Q: What does r²SCAN give for hexagonal niobium disilicide (NbSi₂) in No. 180 (C40, tension ∥ [101̄0], all other σij = 0)?
A: The strain energy (at 15% tensile strain) is 224.4 meV/atom, the strain energy (at 17.5% tensile strain) is 280.3 meV/atom and the strain energy (at 20% tensile strain) is 330.9 meV/atom.

Q: What does r²SCAN give for an ordered alloy formed by replacing 1 out of every 16 Ru atoms with Cu in ruthenium (Ru) in No. 194 (neutral Ru₁₅Cu supercell, space group P6̄m2, uniaxial tension along [0001], all other stress components relaxed) (remark: run without spin, though a magnetic state lies lower at the highest stress)?
A: The strain energy (at 12.5% tensile strain) is 233.3 meV/atom, the strain energy (at 15% tensile strain) is 298.6 meV/atom and the strain energy (at 17.5% tensile strain) is 362.3 meV/atom.

Task: estimate the r²SCAN result for rhombohedral germanium telluride (GeTe) in No. 160 (polar rhombohedral, shear system (101̄1)[1̄21̄0], other five stress components relaxed).
Answer: strain energy (at 5.7% shear strain) 10.6 meV/atom

Q: What does r²SCAN give for cubic scandium trialuminide (Al₃Sc) in No. 221 (Cu₃Au-type, simple shear on the (110) plane in the [001] direction, other stress components relaxed)?
A: The strain energy (at 1.4% shear strain) is 0.9 meV/atom, the strain energy (at 3.5% shear strain) is 5.6 meV/atom, the strain energy (at 7% shear strain) is 21.7 meV/atom, the strain energy (at 10.5% shear strain) is 47.5 meV/atom, the strain energy (at 14% shear strain) is 82.8 meV/atom and the strain energy (at 17.5% shear strain) is 126.3 meV/atom.

Task: estimate the r²SCAN result for an ordered alloy formed by replacing 1 out of every 16 Cu atoms with Sb in copper (Cu) in No. 225 (Cu₁₅Sb (neutral, Im-3m), loaded in tension along [110] with the transverse and shear stresses relaxed).
Answer: strain energy (at 8.8% tensile strain) 18.9 meV/atom and strain energy (at 10% tensile strain) 22.0 meV/atom

Task: estimate the r2SCAN+rVV10 result for trigonal hafnium disulfide (HfS₂) in No. 164 (1T, (0001)[11̄00] shear, other stresses relaxed) (remark: the indices depend on the axes' setting, which may be turned 180° about c from the usual one).
Answer: strain energy (at 1.4% shear strain) 0.1 meV/atom, strain energy (at 3.5% shear strain) 0.8 meV/atom, strain energy (at 5.2% shear strain) 1.6 meV/atom, strain energy (at 6.1% shear strain) 2.1 meV/atom, strain energy (at 7% shear strain) 2.6 meV/atom and strain energy (at 8.7% shear strain) 3.7 meV/atom

Task: estimate the r²SCAN result for hexagonal vanadium aluminum carbide (V₂AlC) in No. 194 (MAX phase, tensile loading along [21̄1̄0] under uniaxial-stress conditions) (remark: run without spin, though a magnetic state lies lower at the highest stress).
Answer: strain energy (at 15% tensile strain) 186.2 meV/atom and strain energy (at 17.5% tensile strain) 239.2 meV/atom

Task: estimate the r²SCAN result for cubic trimolybdenum silicide (Mo₃Si) in No. 223 (Cr₃Si-type, uniaxial tension along [100], other stress components relaxed) (remark: past the first instability in r2SCAN).
Answer: strain energy (at 35% tensile strain) 936.0 meV/atom and strain energy (at 37.5% tensile strain) 1016.0 meV/atom

Q: What does r²SCAN give for tetragonal magnesium fluoride (MgF₂) in No. 136 (rutile-type, [010] shear of (001) planes, otherwise stress-free)?
A: The strain energy (at 21% shear strain) is 86.1 meV/atom, the strain energy (at 24.5% shear strain) is 116.6 meV/atom, the strain energy (at 28% shear strain) is 151.7 meV/atom, the strain energy (at 31.5% shear strain) is 192.4 meV/atom, the strain energy (at 33.2% shear strain) is 217.4 meV/atom and the strain energy (at 35% shear strain) is 247.6 meV/atom.

Task: estimate the r²SCAN result for InN in P63mc (wurtzite structure, in shear on (10-10) along [-12-10], other stresses relaxed).
Answer: strain energy (at 21% shear strain) 106.8 meV/atom, strain energy (at 24.5% shear strain) 138.1 meV/atom, strain energy (at 26.2% shear strain) 153.8 meV/atom and strain energy (at 28% shear strain) 169.1 meV/atom

Task: estimate the r²SCAN result for cubic niobium nitride (NbN) in No. 225 (one-dimensional strain normal to (100), laterally clamped) (remark: in r2SCAN the structure is unstable, or nearly so, even before it's strained).
Answer: strain energy (at 1.2% tensile strain) 3.2 meV/atom, strain energy (at 3% tensile strain) 18.2 meV/atom, strain energy (at 6% tensile strain) 63.1 meV/atom, strain energy (at 9% tensile strain) 123.6 meV/atom, strain energy (at 12% tensile strain) 191.6 meV/atom and strain energy (at 15% tensile strain) 262.5 meV/atom

Task: estimate the r²SCAN result for tetragonal tantalum trialuminide (TaAl₃) in No. 139 (D022 structure, [111] tensile loading, all other stress components relaxed to zero) (remark: past the first instability in r2SCAN).
Answer: strain energy (at 30% tensile strain) 514.0 meV/atom

Task: estimate the r²SCAN result for monoclinic zirconia (ZrO₂) in No. 14 (baddeleyite structure, a < b < c, β = 99°, (110)[001] shear, all other stress components relaxed).
Answer: strain energy (at 13.1% shear strain) 49.0 meV/atom

Task: estimate the r²SCAN result for cubic cobalt aluminide (CoAl) in No. 221 ((100) equi-biaxial tensile straining with free Poisson relaxation perpendicular to the plane) (remark: run without spin, though a magnetic state lies lower at the highest stress; past the first instability in r2SCAN).
Answer: strain energy (at 6% biaxial strain) 87.2 meV/atom, strain energy (at 8% biaxial strain) 149.0 meV/atom, strain energy (at 10% biaxial strain) 223.2 meV/atom, strain energy (at 12% biaxial strain) 307.9 meV/atom, strain energy (at 14% biaxial strain) 401.4 meV/atom and strain energy (at 16% biaxial strain) 502.2 meV/atom

Task: estimate the r²SCAN result for an ordered alloy formed by replacing 1 out of every 8 As atoms with P in gallium arsenide (GaAs) in No. 216 (F4̄3m Ga₈As₇P cell, zero net charge, (111)[112̄] shear deformation with all other strains free to relax).
Answer: strain energy (at 1.4% shear strain) 0.6 meV/atom, strain energy (at 3.5% shear strain) 3.4 meV/atom, strain energy (at 7% shear strain) 12.9 meV/atom, strain energy (at 10.5% shear strain) 28.0 meV/atom, strain energy (at 14% shear strain) 47.8 meV/atom and strain energy (at 17.5% shear strain) 71.6 meV/atom

Q: What does r²SCAN give for an ordered alloy formed by replacing 1 out of every 16 Si atoms with N in silicon (Si) in No. 227 (R3m Si₁₅N cell, zero net charge, (111)[112̄] shear deformation with all other strains free to relax) (remark: the structure may change to another form before the highest stress; the cell distorts with no load, and only one orientation of that was followed)?
A: The strain energy (at 16.6% shear strain) is 51.8 meV/atom, the strain energy (at 20.1% shear strain) is 68.9 meV/atom, the strain energy (at 23.6% shear strain) is 88.9 meV/atom, the strain energy (at 27.1% shear strain) is 111.3 meV/atom, the strain energy (at 30.6% shear strain) is 135.6 meV/atom and the strain energy (at 34.1% shear strain) is 160.6 meV/atom.